{"compound": "cubic intermetallic Sr₂CuBi", "space_group": "#225", "system": "temperature: 300, carriers: electrons, doping: 19", "method": "r²SCAN", "AMSET-calculated n-type mobility at 300 K along the axis with the second-highest mobility [cm²/Vs]": 909, "polar optical phonon (POP) fraction of intrinsic electron scattering at 300 K [%]": 87, "polar optical phonon scattering rate of electrons in the pure crystal at 300 K [per ps]": 10.5, "electron mobility at n = 10¹⁹ cm⁻³ and 300 K (AMSET) [cm²/Vs]": 688, "electron conductivity σn at 300 K (10¹⁹ electrons/cm³, AMSET) [S/cm]": 1104, "deformation potential Ξ of the conduction band [eV]": 3.1}
{"compound": "NaGaTe2", "space_group": "Pmc21", "method": "r²SCAN", "density [g/cm³]": 4.16, "formation energy with respect to competing phases [meV atom⁻¹]": 44, "E_coh [eV per atom]": 2.80}
{"compound": "sphalerite ZnSe", "system": "bands: hse06, direction: fastest, kelvin: 300, field: 100, length: 50", "method": "ensemble Monte Carlo (on r²SCAN's valleys corrected by HSE06)", "peak drift velocity vp of electrons [10⁷ cm/s]": 1.83, "field strength at which the electron drift velocity rises to 90% of its maximum [kV/cm]": 22, "threshold field Eth for peak electron velocity [kV/cm]": 29, "electron velocity roll-off from the peak field Ep to 2E_p [%]": 35, "electron drift velocity at 100 kV/cm [10⁷ cm/s]": 0.89, "average energy per electron in an electric field of 100 kV/cm [eV]": 1.218}
{"compound": "orthorhombic Bi₂GeS₄", "space_group": "#62", "method": "r²SCAN", "mean atomic volume [A^3/atom]": 26.0}
{"compound": "rhombohedral Mo₄Ge₃Si", "space_group": "#146", "method": "r²SCAN", "intrinsic resistivity at 300 K [micro-ohm cm]": 93.9}
{"compound": "rhombohedral indium tin oxide In₃SnO₆", "space_group": "#148", "method": "r²SCAN", "Drude plasma frequency calculated with r2SCAN [eV]": 3.54, "ρ(300 K) for 8 nm × 8 nm wire from r2SCAN [micro-ohm cm]": 56.6, "phonon-limited electrical resistivity at 77 K from the Ziman formula [micro-ohm cm]": 0.86, "Drude relaxation time at 300 K (r2SCAN) [fs]": 23.1, "r2SCAN phonon-limited TCR at 300 K [% per K]": 0.478, "resistivity anisotropy ρ_max/ρ_min (r2SCAN)": 1.02}
{"compound": "hexagonal scandium palladium germanide Sc₂PdGe₃", "space_group": "#194", "method": "r²SCAN", "K0 [GPa]": 103}
{"compound": "tetragonal GdYH₂O₂", "space_group": "#129", "method": "r²SCAN", "site magnetic moment (max.) [μ_B]": 6.86, "magnetisation μ0M [T]": 0.00, "energy of the lowest non-ferromagnetic order relative to the ferromagnetic state [meV per magnetic atom]": -3}